1. MgCu3Zn9 in P-1, no. 2, neutral zinc vacancy (12-fold site), 26 atoms/cell: HSE density of states within about 0.4 eV of the Fermi level 0.190 states/eV per atom
2. orthorhombic SrCuO2, molybdenum-on-copper substitution, substituted fraction x = 1/8: GGA-PBEsol density of states within about 0.4 eV of the Fermi level 0.222 states/eV per atom, largest spin moment on one atom 0.135 μB
3. SrGaBi in Pnma, no. 62: HSE density of states within about 0.4 eV of the Fermi level 0.128 states/eV per atom
4. Ga3Al2P3Sb2 in R3m, Se substituting for Sb (next to 4 Ga), 1 in 8: HSE12s density of states within about 0.4 eV of the Fermi level 0.147 states/eV per atom
5. Ta8CoNi3Al12 in R-3m, no. 166: r²SCAN density of states within about 0.4 eV of the Fermi level 0.577 states/eV per atom, energy of mixing from Ta2NiAl3 and Ta2CoAl3 in the R-3m structure 0.708 meV/atom
6. NbAu2 in P6/mmm, Zr substituting for Au, 8.33% Zr: WC density of states within about 0.4 eV of the Fermi level 0.639 states/eV per atom
7. Sc2CuAl in P4/mmm, no. 123, zirconium-on-scandium substitution, 12.5% Zr substitution: GGA-PBEsol density of states within about 0.4 eV of the Fermi level 0.759 states/eV per atom
8. TiRh2Si in I4/mmm, no. 139: HLE17 density of states within about 0.4 eV of the Fermi level 0.577 states/eV per atom
9. ZrTa7C4 in P3m1, no. 156: GGA-PBEsol density of states within about 0.4 eV of the Fermi level 0.452 states/eV per atom, highest zone-centre vibration of the computed cell 678.4 cm⁻¹, energy of mixing from Ta2C and Zr2C in the P-3m1 structure 18.68 meV/atom
10. Heusler FeCo2Ga, gold-on-cobalt substitution, substituted fraction x = 1/16: r2SCAN-L density of states within about 0.4 eV of the Fermi level 0.350 states/eV per atom, spin polarisation near the Fermi level 4.19 %, net spin moment of the cell 42 μB, largest spin moment on one atom 2.859 μB
11. Pd8AuSn2 in Immm, no. 71, neutral palladium vacancy (next to 1 Au, 8 Pd and 3 Sn), 33 atoms/cell: GGA-PBEsol density of states within about 0.4 eV of the Fermi level 0.466 states/eV per atom
12. Ca3Au2AgIn3 in P31m, no. 157, neutral gold vacancy, 27 atoms/cell: OFR2 density of states within about 0.4 eV of the Fermi level 0.532 states/eV per atom
13. TiNiCu4Al2 in Pmmm, no. 47, germanium-on-aluminum substitution (next to 2 Al, 8 Cu and 2 Ti), doped with 25% germanium and biaxially strained by +1% in the (010) plane (tetragonal {100}): r²SCAN density of states within about 0.4 eV of the Fermi level 0.537 states/eV per atom
14. cubic perovskite BaNbO3 in Pm-3m, no. 221, ytterbium-on-barium substitution, substituted fraction x = 1/8: GGA-PBEsol (remark: doubtful) density of states within about 0.4 eV of the Fermi level 0.402 states/eV per atom
15. Ag7Al in P-1: r2SCAN+rVV10 density of states within about 0.4 eV of the Fermi level 0.261 states/eV per atom
16. TiMoNi2Al4 in Pmm2, neutral Mo-on-Ti antisite, 32-atom cell: HSE density of states within about 0.4 eV of the Fermi level 0.417 states/eV per atom